{"formula": "Σ65 (810)[001] symmetric tilt grain boundary in fcc Cu", "xc": "RPBE", "remark": "not checked against measurements; a lower structure may exist; may depend on the cell's size", "work of separation [J/m²]": 2.01}
{"formula": "Σ = 3 (11-1)/(-1-15)[1-10] asymmetrical tilt boundary in CsCl-type NiAl", "xc": "r²SCAN", "remark": "not checked against measurements", "work of separation [J/m²]": 4.01}
{"formula": "the bcc Mo(110) / 44.5 O atoms per nm² / bcc Mo(110) junction", "case": "listed from the bottom up, close-packed rows parallel", "xc": "GGA-PBEsol", "remark": "the same calculation in r2SCAN missed its lab check; an idealized interface; the parted faces rebuild; a lower structure may exist", "work of separation (at the weakest cut) [J/m²]": 0.81}
{"formula": "Σ21 (111) twist grain boundary in fcc Al", "xc": "GGA-PBEsol", "remark": "not checked against measurements", "work of separation [J/m²]": 1.67}
{"formula": "Σ9 (110)/(-7-78)[1-10] asymmetric tilt grain boundary in bcc Ta", "xc": "GGA-PBEsol", "remark": "not checked against measurements; may depend on the cell's size", "work of separation [J/m²]": 4.16}
{"formula": "Σ57 (774)[1-10] symmetric tilt boundary of a bcc niobium bicrystal", "xc": "RPBE", "remark": "not checked against measurements; the work of separation may be too high", "work of separation [J/m²]": 3.17}
{"formula": "Σ85 (13 1 0)[001] symmetric tilt grain boundary in bcc W", "xc": "RPBE", "remark": "not checked against measurements", "work of separation [J/m²]": 6.05}
{"formula": "(012) twin boundary in monoclinic HfO2", "xc": "GGA-PBEsol", "remark": "not checked against measurements; a lower structure may exist; the cut leaves faces that lie above the crystal's plain ones; may depend on the cell's size; the boundary is a wide layer", "work of separation [J/m²]": 2.37}
{"formula": "Σ53 (6-41)[11-2] symmetric tilt grain boundary in diamond-cubic Si", "xc": "GGA-PBEsol", "remark": "not checked against measurements; may depend on the cell's size", "work of separation [J/m²]": 2.70}
{"formula": "Σ39 (752)[-111] symmetric tilt grain boundary in CsCl-type RhAl", "xc": "GGA-PBEsol", "remark": "not checked against measurements", "work of separation [J/m²]": 3.07}
{"formula": "Rh/B/Rh sandwich with fcc (111) leads and an B coverage of 3.6 atoms/nm²", "case": "listed from the bottom up, close-packed rows parallel, the two leads aligned", "xc": "GGA-PBEsol", "remark": "the same calculation in r2SCAN missed its lab check; an idealized interface", "work of separation (at the weakest cut) [J/m²]": 4.74}
{"formula": "fcc iridium bicrystal with a Σ3 [1-10] asymmetric tilt boundary joining (771) and (113) planes", "xc": "RPBE", "remark": "not checked against measurements", "work of separation [J/m²]": 4.25}
{"formula": "Σ13 (431)[-111] symmetric tilt grain boundary in L12 Al3Sc", "xc": "r²SCAN", "remark": "not checked against measurements", "work of separation [J/m²]": 2.08}
{"formula": "Σ5 (001) twist grain boundary in C11b MoSi2", "xc": "r²SCAN", "remark": "not checked against measurements", "work of separation [J/m²]": 2.57}
{"formula": "(32-54) twin in WC-type TaN", "xc": "r²SCAN", "remark": "not checked against measurements", "work of separation [J/m²]": 3.54}
{"formula": "the Σ3 (55-1)/(117)[1-10] asymmetric tilt grain boundary in diamond-cubic Ge", "xc": "HSE", "remark": "not checked against measurements; may not be converged; may depend on the cell's size", "work of separation [J/m²]": 1.93}